DFT results

compound, space group, case, functional, result, lab value
In₂HfBr₂I₄, C2/m, -1.5% biaxial strain in the (100) plane, HSE12s, calculated bandgap 2.66 eV, -
Al2SeS, -, sheet, DFT-r2SCAN, mean nearest-neighbour distance 2.380 Å; vertical distance between the top and bottom atoms 4.766 Å; cell length a 3.661 Å; average of the 4 shortest interatomic distances from the Al site 2.431 Å, -
Mg₂CdZnTe₄, C2, -, DFT-HSE06, relative energy E_rel (reference: P4̄m2 ordering) -2.531 meV per atom, -
A15 Mo3Ge, Pm-3n, -, DFT-HSE06, heat of formation -0.17 eV/atom, formation enthalpy = -21 kJ/mol